Calculated properties

crystal; functional; remark; Sc-Si distance (new bond in the first product) [Å]; Sc-Si Mayer bond order (new bond in the first product); Hirshfeld charge on the Sc in the first product [e]
the gas-phase silylation ScCl3 + SiHCl3 → Sc(SiCl3)Cl2 + HCl; ωB97X-D3(BJ); an atom bridges the metal and another atom in the product; 2.62; 0.70; 0.49